{"compound": "Sc₂Ni₅Cu₅", "space_group": "No. 47", "system": "La(Sc) center (next to 10 Cu and 8 Ni), 1-in-4 replacement", "method": "rev-vdW-DF2", "density of states within about 0.4 eV of the Fermi energy [states/eV per atom]": 0.681}
{"compound": "Ti₃NbGe₅Si₃", "space_group": "No. 3", "system": "Zn(Ge) center (next to 4 Ge, 1 Nb, 5 Si and 4 Ti), 1-in-15 replacement", "method": "r2SCAN meta-GGA", "substitution energy [eV]": 0.4}
{"compound": "VRh2Ga", "space_group": "I4/mmm", "system": "(100) surface, 3.9 Å film", "method": "HSE06 hybrid DFT", "density of states within about 0.2 eV of the Fermi energy [states/eV per atom]": 0.366, "spin polarization near the Fermi level [%]": 49.60, "highest spin moment of any atom [μ_B]": 1.865}
{"compound": "SiO₂", "space_group": "No. 72", "system": "Ga(Si) center (site 1 of 2), 1-in-18 replacement", "method": "r²SCAN+rVV10", "net spin magnetization integrated over the cell [μ_B]": 1, "highest spin moment of any atom [μ_B]": 0.152}